DFT results

HSE06 hybrid DFT run on Si3N4/GaN(1-100) interface with a nearby nitrogen vacancy, d = 1.6 Å from interface 2 into GaN, NN: 4 Ga (remark: one site in one model) finished: net spin moment of the cell at charge -2 = 1 μ_B, smallest Ga-Ga interatomic distance across the vacant site (charge state -2) = 2.58 Å, largest local magnetic moment by Hirshfeld analysis, on Ga, charge state -2 = 0.23 μ_B